Simulation summary

Compound  Space group  Theory  Result  lab value
orthorhombic GePd3  Cmcm, no. 63  r2SCAN meta-GGA  volume 15.3 Å³ per atom  -
monoclinic Cl3MoS  C2/c, no. 15  r²SCAN+U+rVV10  largest atomic moment 1.39 μB; magnetisation 0.00 T; lead of parallel spins over the best other order -202 meV per magnetic atom  -
tetragonal GeLi  I4_1/a, no. 88  DFT (PBE)  formation energy -0.29 eV per atom  -
tetragonal dirubidium pentafluoroaluminate  P4/mmm, no. 123  HSE06 hybrid DFT  calculated least direct gap 8.37 eV  -
rhombohedral chromium(III) sulphate  R-3, no. 148  r2SCAN meta-GGA  density 3.09 g/cm³; energy above competing phases -171 meV/atom; cohesive energy 4.66 eV/atom  density 3.012 g/cm³ (powder)
monoclinic F15Fe4Mn  C2/c, no. 15  r²SCAN+U  largest atomic moment 4.08 μB; magnetisation 0.00 T; lead of parallel spins over the best other order -103 meV per magnetic atom  -
monoclinic LuPa2Pt5Sc2  P2_1/m, no. 11  r2SCAN meta-GGA  density 13.79 g/cm³; energy above competing phases -10 meV/atom; cohesive energy 6.59 eV/atom; states at Fermi level 0.69 per eV per atom  -
tetragonal Ni3Te  I4/mmm, no. 139  r²SCAN+rVV10  volume 15.7 Å³ per atom  -
Mg2RhAu  Fm-3m  r2SCAN meta-GGA  magnetic moment 0.00 μB per atom  -
ScIr3B2  P-62m  DFT (PBE)  magnetic moment 0.00 μB per atom  -
tetragonal AsLaOTc  P4/nmm, no. 129  r2SCAN meta-GGA  density 7.36 g/cm³; energy above competing phases -52 meV/atom; cohesive energy 5.95 eV/atom; states at Fermi level 0.29 per eV per atom  -
rhombohedral CoF6Re  R-3, no. 148  DFT (PBE)  calculated band gap 0.51 eV  -
hexagonal AlPt4Sc3  P6_3/mmc, no. 194  DFT (PBE)  volume 19.4 Å³ per atom  -
tetragonal Au5KS4  I4/m, no. 87  HSEsol  calculated least direct gap 1.82 eV; density 7.05 g/cm³  -
tetragonal Bi2BrO4Yb  P4/mmm, no. 123  r2SCAN meta-GGA  formation energy -2.04 eV per atom  -
hexagonal H5LaPtSr  P-6m2, no. 187  r2SCAN meta-GGA  magnetic moment 0.00 μB per atom  -
orthorhombic AsBa2BiO6  Amm2, no. 38  HSE06 hybrid DFT  calculated least direct gap 2.34 eV; density 6.16 g/cm³; energy above competing phases 158 meV/atom  -
monoclinic BP2Rb3  C2/c, no. 15  HSE06 hybrid DFT  calculated band gap 2.25 eV  -
rhombohedral CuLiMn2O6  R3, no. 146  r2SCAN meta-GGA  magnetic moment 0.40 μB per atom  -
CaRe2O8  P-3m1  optB86b-vdW  calculated least direct gap 4.03 eV  -
rhombohedral iron dichloride  R-3m, no. 166  r²SCAN+rVV10  density 3.32 g/cm³; energy above competing phases -96 meV/atom; cohesive energy 3.66 eV/atom  density 3.212 g/cm³ (lawrencite, 298 K, X-ray diffraction), cohesive energy 234 kcal/mol (298 K)
rhombohedral NaSbSe2  R-3m, no. 166  HSE06 hybrid DFT  calculated band gap 1.15 eV  NaSbSe2 (Fm-3m): band gap 1.3 eV (298 K, approximate)
tetragonal LaO4Pd2  I4_1/a, no. 88  DFT (PBE)  magnetisation 0.05 T; size of the spin polarisation at Fermi level 15 %; lead of parallel spins over the best other order 2 meV per magnetic atom  -
cubic manganous fluoride  Fd-3m, no. 227  r²SCAN+U  density 1.60 g/cm³; energy above competing phases 234 meV/atom  MnF2 (rutile, P42/mnm): density 3.926 g/cm³ (293 K, bulk density)